First-principles data

With PET-MAD-S 1.6 (machine-learned potential), we obtain for Si2GeSn (No. 160) (+2.4% uniaxial strain parallel to [1-100]) a volume of 24.7 Å³/atom. With GGA-PBEsol, we obtain for Hg3Mg3Se2Te4 (No. 156) a volume of 31.5 Å³/atom.